When a free-standing (010) slab of antipolar orthorhombic (Pbca) Hf0.5Zr0.5O2 with 6 cation layers (Miller indices referred to a 10.0 × 5.2 × 5.1 Å cell, alternating Hf and Zr planes, 5 H2O adsorbed per 51 Å² cell on each surface) is calculated with r2SCAN+rVV10 (remark: this method missed its lab check), the surface energy (mean of both faces, relative to the crystal and free H2O at 0 K) is -0.28 J/m² and the energy change from the bare film (per H2O taken up, negative if favorable) is -1.499 eV.
We ran one-shot HSE06 on r2SCAN+rVV10 orbitals and geometries on an M-phase (P21/c) HfO2 (-101) film with 8 layers of metal ions and vacuum on both sides (1-by-2 cell, both faces clean) (remark: not checked against measurements) and found that its surface energy (mean of both faces) is 1.47 J/m² and its energy relative to the bulk monoclinic (P21/c) phase is 398.7 meV per cation.
When an M-phase (P21/c) ZrO2 (-111) film with 5 layers of metal ions and vacuum on both sides (1 H2O adsorbed on each surface per 44 Å² cell) is calculated with r2SCAN on r2SCAN+rVV10 geometries (remark: the same calculation in r2SCAN+rVV10 missed its lab check), the surface energy (mean of both faces, relative to the crystal and free H2O at 0 K) is 0.64 J/m² and the energy change from the bare film (per H2O taken up, negative if favorable) is -1.388 eV.
We ran one-shot HSE06 on r2SCAN+rVV10 orbitals and geometries on a free-standing (100) film of 6 cation layers cut from rutile (P42/mnm) TiO2 (in-plane lattice relaxed, with areas as cut, bare) (remark: not checked against measurements) and found that its surface energy (mean of both faces) is 0.71 J/m².